[r2SCAN+rVV10] cubic Co6In2CN (Fm-3m) (remark: doubtful: the cells may be in different spin or electronic states, so their differences needn't come from the stated change): excess enthalpy over a mechanical mixture of Pm-3m Co3InN and Pm-3m Co3InC = -31.37 meV/atom